{"formula": "Ag₃Pd₁₂Ge", "sg": "No. 123", "case": "neutral antisite germanium on the silver sublattice (Ge_Ag) (site 2 of 2), 32 atoms per supercell", "xc": "r²SCAN", "mean radial displacement of the defect's first coordination shell (positive outward) [angstrom]": -0.035, "displacement d_max of the most displaced host atom [angstrom]": 0.674}